Calculated properties

HSE06 gives Si-site B near the boundary between SiO2 and polar-face 4H-SiC (1.5 Å into the 4H-SiC from interface 2, the C face, (000-1), of 4H-SiC against SiO2, at a site bonded to 4 C) (remark: one site in one model; this method missed its lab check) a transition level above valence band of amorphous SiO2 (0/-1) of 3.34 eV and a transition level below conduction band of amorphous SiO2 (0/-1) of 4.13 eV.